First-principles data

Formula	Space group	System	Functional	Result
Pb₃HfZrTiO₉	No. 156	-	SevenNet-0 (machine-learned potential)	c11 194.9 GPa; c12 110.7 GPa; c13 68.21 GPa; c33 181.2 GPa; c44 -30.74 GPa; max. Γ phonon freq. (computed cell) 767.4 cm^-1
Y₂C₂IBr	-	substitutional Se impurity at the Br site in a sheet, substitution level 1/4	GGA-PBE	unit-cell parameter a 3.878 Å; lattice constant b 7.144 Å; vertical distance between the top and bottom atoms 6.801 Å; average distance from the dopant site to its 3 nearest neighbors 2.796 Å; per-atom area change ΔA/A0 0.232 %
Ba2SrTi3O9	P-3m1	-	GGA-PBE	ΔEf -3.10 eV atom⁻¹
InVO3	R32	F substituting for O (2-fold site), 16.7% F	GGA-PBE	N(E) within ~0.4 eV of EF 0.339 states/eV per atom; spin polarization near the Fermi level 81.52 %; net spin magnetisation per cell 4.868 μB; maximum local spin moment 1.752 μB
Ga₂AlPAs₂	No. 156	(112̄0) facet, 5.9 Å thick layer	PBE+D3(BJ)	calculated Eg 0.31 eV
calcite-type magnesium carbonate	-	substitutional B impurity at the C site, 12.5% B doping	MS2	net spin magnetisation per cell 1 μB; maximum local spin moment 0.248 μB
TaWS2Se2	P3m1	neutral S interstitial, 24-atom cell, from the pure elements	r2SCAN+rVV10	defect formation energy 1.58 eV
ordered Ge₀.₂₅Si₀.₇₅	No. 12	(1 0 0) facet, film thickness: 6.3 Å, termination: H	DFT-LDA	calculated Eg 1.27 eV